PET-MAD-S 1.6 (machine-learned potential) predicts that a freestanding sheet of ordered GeTe0.25Se0.75 (remark: doubtful: it relaxed to a cell whose proportions differ from the given one's by over 8%) has an alloy formation energy referenced to the corresponding GeSe and GeTe sheets of 10.13 meV per atom.